DFT results

| compound | system | method | remark | transition-state Nb–F bond length for the bond being broken [Å] | forming F-H bond distance at the TS [Å] | ν‡ (magnitude of the imaginary frequency, fixed slab) [1/cm] | net charge on the adsorbate at the saddle point (Bader partitioning) [e] | ΔZPE‡ (forward) [eV] |
|---|---|---|---|---|---|---|---|---|
| the reaction NbF5* + H* → NbF4* + HF* on Si-terminated NbSi2(10-12) precovered with 9.8 H per nm² | 1.53 nm² cell | rev-vdW-DF2 | the surface itself rearranges; the layer rearranges into a higher form than its reference, and a lower one may exist; the barrier may be too low, as DFT didn't follow the whole path; DFT didn't follow the whole path | 2.19 | 1.17 | 877 | -0.17 | -0.10 |